Simulation summary

With LAK ΔSCF on r2SCAN geometries, we obtain for an Al atom (bonded to 3 O at 1.81 to 1.83 Å and 1 Mo at 2.70 Å; 2.3 Å into the amorphous Al2O3 from the electrode's outer plane) in a stack of Mo(110)/amorphous Al₂O₃/Mo(110) stack (remark: atoms' shifts narrowly missed their lab check; one small model of the interface; the stack has a lower, rebuilt form; the shift's zero is unsure by a few tenths of an eV; the frozen core made Al's shifts 12% off in test molecules) an Al 2p CLS vs. mean BE in a-Al₂O₃ at 3–5.5 Å from the metal of -1.37 eV.
With PBEsol ΔSCF on HSE06 geometries, we obtain for an Al atom (bonded to 5 O at 1.79 to 2.12 Å; bonded to the added O; 2.7 Å into the amorphous Al2O3 from the interface) at interstitial O (charge 0; 2.9 Å into the amorphous Al2O3 from the interface) in a stack of amorphous InGa₃Zn₂O₈ capped with amorphous Al₂O₃ (remark: atoms' shifts narrowly missed their lab check; one small model of the interface; includes a wider rearrangement of the stack; the frozen core made Al's shifts 12% off in test molecules) a ΔBE (Al 2p, same atom, with defect minus without) of -0.10 eV, an Al 2p core-level shift in the initial-state approximation, with respect to the same atom in the absence of the defect of -0.03 eV and a contribution of final-state screening to the aluminum 2p XPS shift compared with the same atom without the defect of -0.07 eV.
With r2SCAN ΔSCF on HSE06 geometries, we obtain for an Al atom (bonded to 4 O at 1.73 to 1.86 Å; 4.3 Å from the defect's centre; 3.2 Å into the amorphous Al2O3 from the interface) at a Si dangling bond (backed by two Si and one O) (charge -1; 0.6 Å into the Si from the interface) in a stack of Al₂O₃-covered Si(001) (remark: atoms' shifts narrowly missed their lab check; one small model of the interface; the frozen core made Al's shifts 12% off in test molecules) a ΔBE (Al 2p, same atom, with defect minus without) of -0.13 eV.
With PBEsol ΔSCF on r2SCAN geometries, we obtain for a silicon–carbon defect pair (Si_Al–C_As) in AlAs (charge 0, atom: Al with 1 C at 2.08 Å and 3 As at 2.51 to 2.54 Å, 2.1 Å from the defect) (remark: such values missed their lab check, which had only other elements; one k-point can split like atoms by about 0.3 eV) an Al 2p BE shift vs. pristine crystal of 0.18 eV.
Calculations on an Al atom (bonded to 6 O at 1.83 to 2.06 Å; 5.4 Å into the amorphous Al2O3 from the electrode's outer plane) in a stack of TaN(001)/a-Al₂O₃/TaN(001) stack with LAK ΔSCF on r2SCAN geometries (remark: atoms' shifts narrowly missed their lab check; one small model of the interface; the stack has a lower, rebuilt form; the shift's zero is unsure by a few tenths of an eV; the frozen core made Al's shifts 12% off in test molecules) yield an Al 2p CLS vs. mean BE in a-Al₂O₃ at 3–5.5 Å from the metal of 0.55 eV.
Calculations on an Al atom (bonded to 1 O at 1.90 Å and 7 Ti at 2.61 to 3.11 Å; 3.2 Å from the defect's centre; in the electrode's outer plane) at Al on Hf's site (2.9 Å into the amorphous HfO2 from the electrode's outer plane) in a stack of Ti₃AlC(001)/a-HfO₂/Ti₃AlC(001) stack with LAK ΔSCF on r2SCAN geometries (remark: atoms' shifts narrowly missed their lab check; one small model of the interface; includes a wider rearrangement of the stack; the stack's own moments are left out; the frozen core made Al's shifts 12% off in test molecules) yield an Al 2p XPS chemical shift from the mean line of the electrode interior in the defect-free stack of 0.34 eV.
Calculations on an yttrium–aluminum defect pair (Y_Ti–Al_Ti) in anatase TiO₂ (space group No. 141) (charge 0, atom: Al with 6 O at 1.80 to 2.02 Å, part of the defect) with HSE06 ΔSCF on r2SCAN geometries (remark: such values missed their lab check, which had only other elements) yield an Al 2p binding energy minus that of aluminum substituting for titanium in charge state -1 of 0.40 eV.
With PBEsol ΔSCF on HSE06 geometries, we obtain for an Al atom (bonded to 3 O at 1.83 to 1.84 Å and 1 Al at 2.74 Å; 1.6 Å from the defect's centre; 4.3 Å into the amorphous Al2O3 from the interface at the Si face (0001) of 4H-SiC) at an O vacancy (charge 0; 2.9 Å into the amorphous Al2O3 from the interface at the Si face (0001) of 4H-SiC) in a stack of Al₂O₃/4H-SiC(0001) (remark: atoms' shifts narrowly missed their lab check; one small model of the interface; the frozen core made Al's shifts 12% off in test molecules) an Al 2p chemical shift from the average binding energy in the bulk-like region of the amorphous Al₂O₃ in the absence of the defect of -0.98 eV, a ΔE_init(Al 2p) relative to the mean binding energy inside defect-free a-Al₂O₃ of -0.34 eV and an Al 2p CLS, screening part (ref. mean line inside defect-free a-Al₂O₃) of -0.64 eV.
With HSE06 ΔSCF, we obtain for an Al atom (bonded to 3 O at 1.78 to 1.80 Å and 1 Al at 2.70 Å; 1.5 Å from the defect's centre; 5.6 Å into the amorphous Al2O3 from the interface) at an O vacancy (charge 0; 4.2 Å into the amorphous Al2O3 from the interface) in a stack of amorphous HfO2 on amorphous Al2O3 (remark: atoms' shifts narrowly missed their lab check; one small model of the interface; the frozen core made Al's shifts 12% off in test molecules) an Al 2p chemical shift from the average binding energy in the bulk-like region of the amorphous Al₂O₃ in the absence of the defect of -1.10 eV.
With HSE06 ΔSCF on r2SCAN geometries, we obtain for an yttrium–aluminum defect pair (Y_Zr–Al_Zr) in ordered Hf₀.₅Zr₀.₅O₂ (space group No. 7) (polar orthorhombic phase, Hf and Zr in alternate (001) planes, charge 0, atom: Al with 6 O at 1.84 to 2.17 Å, part of the defect) (remark: such values missed their lab check, which had only other elements) an Al 2p binding energy minus that of aluminum substituting for hafnium in charge state -1 of 0.30 eV.
Calculations on a calcium–aluminum defect pair (Ca_Y–Al_Y) in cubic Y₂O₃ (space group No. 206) (charge -1, on the Y site with 6 O at 2.25 to 2.33 Å, atom: Al with 4 O at 1.85 to 1.88 Å, part of the defect) with PBEsol ΔSCF on r2SCAN geometries (remark: such values missed their lab check, which had only other elements) yield an Al 2p binding energy minus that of aluminum substituting for yttrium in charge state 0 of -0.37 eV.
With PBEsol ΔSCF on HSE06 geometries, we obtain for an Al atom (bonded to 1 H at 1.56 Å and 3 O at 1.72 to 1.83 Å; bonded to the added H; 0.5 Å into the amorphous SiO2 from the interface) at interstitial H (charge -1; 1.4 Å into the amorphous SiO2 from the interface) in a stack of amorphous SiO₂ capped with amorphous Al₂O₃ (remark: atoms' shifts narrowly missed their lab check; one small model of the interface; the frozen core made Al's shifts 12% off in test molecules; not converged with the cell's size) a ΔBE (Al 2p, same atom, with defect minus without) of -1.53 eV and an Al 2p core-level shift in the initial-state approximation, with respect to the same atom in the absence of the defect of -1.42 eV.